indium zinc oxide (amorphous, 2 In per 1 Zn), O atom (neighbours In at 2.04 Å (which has 5 O), In at 2.10 Å (5 O), In at 2.10 Å (5 O); 3.03 Å from the defect) at an O vacancy (charge +2; the missing O was bonded to 4 In and 1 Zn; nearest metals Zn at 2.3 Å, In at 2.4 Å, In at 2.4 Å, In at 2.5 Å and In at 2.8 Å) | LAK on r²SCAN geometries (remark: such values missed their lab check; a learned potential made the glass; includes a lasting rearrangement of the glass) | NQCC C_Q for ¹⁷O: 3.58 MHz | EFG asymmetry parameter η: 0.25
amorphous In-Ga-Zn oxide (In:Ga:Zn = 3:2:1), O atom (bonded to 3 In and 1 Ga; 2.83 Å from the defect) at interstitial H (charge -1; as a hydroxyl; nearest metals In at 2.6 Å, Zn at 2.6 Å, In at 2.7 Å, Ga at 2.8 Å and Ga at 3.0 Å) | r²SCAN (remark: such values missed their lab check; a learned potential made the glass; it may ionize in a larger cell; metals trap two of the electrons, and in HSE06 such forms are almost never as stable as charge +1; the sign means little, as η is near 1) | NQCC C_Q for ¹⁷O: -3.58 MHz | EFG asymmetry parameter η: 0.93
amorphous In-Ga-Zn oxide (In:Ga:Zn = 10:1:1), O atom (bonded to 4 In; 3.39 Å from the defect) at interstitial H (charge +1; as a hydroxyl; nearest metals In at 2.5 Å, In at 2.6 Å, In at 2.6 Å, In at 2.7 Å and In at 3.2 Å) | HSE06 on r²SCAN geometries (remark: such values missed their lab check; a learned potential made the glass) | NQCC C_Q for ¹⁷O: -2.52 MHz
a-In–Ga–Zn–O with cation ratio In:Ga:Zn = 2:3:1, O atom (bonded to 1 In, 2 Ga and 1 Zn; 3.67 Å from the defect) at interstitial H (charge -1; as H on metal; nearest metals Ga at 1.9 Å, Ga at 2.0 Å, In at 2.0 Å, Zn at 2.6 Å and In at 3.3 Å) | HSE06 on r²SCAN geometries (remark: such values missed their lab check; a learned potential made the glass; usually not the lowest form at this charge) | NQCC C_Q for ¹⁷O: 4.17 MHz
a-Ga₂O₃, O atom (bonded to 4 Ga; 3.50 Å from the defect) at an O vacancy (charge +2; the missing O was bonded to 3 Ga; nearest metals Ga at 2.4 Å, Ga at 2.5 Å, Ga at 2.7 Å, Ga at 3.1 Å and Ga at 3.7 Å) | HSE06 on r²SCAN geometries (remark: such values missed their lab check; a learned potential made the glass; includes a lasting rearrangement of the glass) | NQCC C_Q for ¹⁷O: 2.35 MHz
indium gallium oxide (amorphous, 1 In per 5 Ga), O atom (bonded to 1 In and 2 Ga; to 3 Ga without the defect; 2.06 Å from the defect) at an O vacancy holding one H (charge +1; as H on metal; the missing O was bonded to 1 In and 2 Ga; nearest metals Ga at 1.7 Å, In at 2.2 Å, Ga at 2.8 Å, Ga at 3.0 Å and Ga at 3.3 Å) | HSE06 on r²SCAN geometries (remark: such values missed their lab check; a learned potential made the glass; includes a lasting rearrangement of the glass) | NQCC C_Q for ¹⁷O: 5.84 MHz
a-In–Ga–Zn–O with cation ratio In:Ga:Zn = 3:1:1, O atom (bonded to 1 In, 1 Ga and 1 Zn; 2.40 Å from the defect) at an O vacancy holding two H (charge +2; as one H on metal and a hydroxyl; the missing O was bonded to 1 In and 2 Ga; nearest metals Ga at 1.9 Å, Ga at 2.2 Å, In at 2.8 Å, In at 3.4 Å and In at 3.5 Å) | LAK on r²SCAN geometries (remark: such values missed their lab check; a learned potential made the glass) | NQCC C_Q for ¹⁷O: 3.48 MHz
a-In–Ga–Zn–O with cation ratio In:Ga:Zn = 3:1:2, O atom (bonded to 1 In and 2 Zn; 3.20 Å from the defect) at interstitial H (charge -1; as a hydroxyl; nearest metals Ga at 2.4 Å, Ga at 2.5 Å, In at 2.6 Å, In at 2.7 Å and Zn at 3.2 Å) | HSE06 on r²SCAN geometries (remark: such values missed their lab check; a learned potential made the glass; it may ionize in a larger cell; metals trap two of the electrons, and in HSE06 such forms are almost never as stable as charge +1) | NQCC C_Q for ¹⁷O: 2.57 MHz
gallium zinc oxide (amorphous, 5 Ga per 1 Zn), O atom (bonded to 3 Ga at 1.80 to 1.88 Å), sample 4, generated by quenching, no defect introduced | HSE06 on r²SCAN geometries (remark: such values missed their lab check; a learned potential made the glass) | NQCC C_Q for ¹⁷O: 4.79 MHz
amorphous In-Ga oxide (In:Ga = 2:1), O atom (bonded to 3 In and 1 Ga; 2.47 Å from the defect) at an O vacancy with one H 2.6 Å away (charge -1; as H on metal; the missing O was bonded to 2 In and 1 Ga; the metals nearest to the vacant site are In at 1.4 Å, In at 1.9 Å, Ga at 2.2 Å, In at 3.4 Å and In at 3.4 Å) | r²SCAN (remark: such values missed their lab check; a learned potential made the glass; metals trap two of the electrons, and in HSE06 such forms are almost never as stable as charge +1; the sign means little, as η is near 1) | NQCC C_Q for ¹⁷O: 1.56 MHz | EFG asymmetry parameter η: 0.98
indium gallium oxide (amorphous, 1 In per 2 Ga), O atom (bonded to 2 In and 1 Ga; 3.66 Å from the defect) at an O vacancy holding two H (charge +2; as one H on metal and a hydroxyl; the missing O was bonded to 2 In and 1 Ga; nearest metals Ga at 1.9 Å, In at 2.3 Å, In at 2.4 Å, In at 3.4 Å and Ga at 3.5 Å) | LAK on r²SCAN geometries (remark: such values missed their lab check; a learned potential made the glass; includes a lasting rearrangement of the glass) | NQCC C_Q for ¹⁷O: 5.25 MHz
indium zinc oxide (amorphous, 1 In per 5 Zn), O atom (bonded to 2 In and 2 Zn; 3.00 Å from the defect) at an O vacancy holding two H (charge 0; as two H on metals; the missing O was bonded to 2 In and 2 Zn; nearest metals Zn at 1.9 Å, In at 2.2 Å, In at 2.5 Å, Zn at 2.7 Å and Zn at 3.6 Å) | r²SCAN (remark: such values missed their lab check; a learned potential made the glass) | NQCC C_Q for ¹⁷O: 2.64 MHz | EFG asymmetry parameter η: 0.16